Simulation summary

1. orthorhombic Pd2Al [#62], (001) surface, d_slab = 3.9 Å: hybrid DFT (HSE06) (remark: doubtful) electronic DOS in a window of about ±0.2 eV centered on the Fermi energy 0.311 states/eV per atom